Crystal, Symmetry, System, Method, Remark, Result
TlAcTe2, Fm-3m, -, r2SCAN+rVV10, -, calculated density 8.60 g/cm^3; energy above the convex hull of competing phases 85 meV/atom; cohesive energy of the solid 4.07 eV atom⁻¹
BaWS4(100) slab, I-4, -, band alignment in G0W0 (on r2SCAN's bands), -, ionization energy (G0W0) 7.11 eV; electron affinity from one-shot GW 4.33 eV
Cs2Zn8O9, R-3m, -, r2SCAN+rVV10, -, net magnetization 0.0 μB/atom
CaZnSe2(001) slab, P-4m2, -, r2SCAN+rVV10, -, surface energy 0.3 J m⁻²
Rh7Zn4P6, Im-3m, -, r²SCAN, -, net magnetization 0.0 μB/atom
RbN3, R-3m, -, r²SCAN, -, atomic volume 24 Å3/atom
Y3Pb(100) slab, Pm-3m, -, GGA-PBE, -, surface energy 0.9 J m⁻²
LaFeSi, P4/nmm, nonmagnetic calculation, GGA-PBE, -, calculated density 6.12 g/cm^3; cohesive energy of the solid 5.15 eV atom⁻¹; electronic density of states at the Fermi level N(E_F) 0.95 per eV per atom
PdAu5Cd, Cm, -, r²SCAN, -, formation enthalpy -0.1 eV atom⁻¹
Heusler LuPd2In(110) slab, -, -, r²SCAN, -, surface energy 1.2 J m⁻²
CuP3, I-42d, -, HSE, -, calculated electronic band gap 1.1 eV
ZrPt5Al2, P4/mmm, -, r²SCAN, -, net magnetization 0.0 μB/atom
Pd2ZrGa, Fm-3m, -, r²SCAN, -, calculated density 9.42 g/cm^3; energy above the convex hull of competing phases 52 meV/atom; cohesive energy of the solid 4.93 eV atom⁻¹; electronic density of states at the Fermi level N(E_F) 0.65 per eV per atom
NH4Ge3O4(BO4), P-1, -, r²SCAN, -, E_b (hydrogenic donor) 225.02 meV; hydrogenic donor radius 5.2 Å; ε_static (point-charge screening) 6.5
SrAuIn(101) slab, Pnma, -, r2SCAN+rVV10, -, surface energy 0.8 J m⁻²
MgH2F4, Pnnm, -, r2SCAN+rVV10, -, calculated electronic band gap 8.4 eV
LaNiZnGe2, I4mm, -, r²SCAN, -, calculated density 7.33 g/cm^3; cohesive energy of the solid 4.17 eV atom⁻¹; electronic density of states at the Fermi level N(E_F) 0.319 per eV per atom
Pb7BeI16, Cm, -, rev-vdW-DF2, -, formation enthalpy -0.6 eV atom⁻¹
Mg4TeSe2S, P-4m2, -, r2SCAN+rVV10, -, net magnetization 0.0 μB/atom
Ba2ZnGe2OSe2S4, P-42_1m, -, r²SCAN, -, net magnetization 0.0 μB/atom
SmPdAu3, Cm, -, r²SCAN, -, atomic volume 19 Å3/atom
LaTi3PbBi3, Fmmm, -, r²SCAN, -, area-weighted mean surface energy from the Wulff construction 0.64 J m⁻²; dominant facet family's share of the equilibrium crystal shape (ECS) area 54 %; flatness of the equilibrium crystal shape 2.4; equilibrium crystal shape (ECS) elongation 1.03; Wulff shape sphericity Ψ 0.80; formation energy of a 5 nm nanoparticle -0.328 eV atom⁻¹
ThCo2Si2(001) slab, I4/mmm, -, "PET-MAD, on structures that it relaxed and DFT didn't", "on the Th side of (001), with the saddle 1.20 eV below the gas", activation energy for dissociative chemisorption of N2(g) (ML potential energies and geometries) 0.00 eV
rhodium homoepitaxy on the (100) surface at a growth temperature of 750 K and a growth rate of 10 ML/s, -, -, PBE barriers and bonds in kinetic Monte Carlo, -, log₁₀ of the nucleation density in islands/cm² 12.48; fraction of the seed layer still exposed at 1 ML 7.59 %
"NiSi2/Si (type A, doping 2.5 × 10²⁰ cm⁻³)", -, -, LDA, -, electron barrier height 0.312 eV; work of separation W_sep 2.73 J m⁻²; depth of the electron chemical potential in the slab's own bands 0.00 eV; log₁₀ ρ_c (p-type) -8.93 Ω cm²
ScBe5, P6/mmm, -, r²SCAN, -, formation enthalpy -0.2 eV atom⁻¹
Li2PtSb(331) slab, F-43m, -, r²SCAN, -, surface energy 0.7 J m⁻²
LaNiIn, P-62m, interstitial hydrogen atom, r²SCAN, -, H binding energy (one added atom) 0.57 eV; volume occupied by a single inserted H atom 3.9 Å3; change in total magnetic moment of the cell on adding one H atom 0.00 μ_B
BaNiSi, Pnma, "(103) surface, no spin", r²SCAN, -, E_vac − E_F 3.1 eV
Ti6N2H(10-10) slab, P-31m, -, r²SCAN, -, surface energy 2.2 J m⁻²
Li2RuGe, F-43m, -, r²SCAN, -, formation enthalpy -0.3 eV atom⁻¹
ReRhPd2Pt, P-3m1, -, r²SCAN, -, atomic volume 15 Å3/atom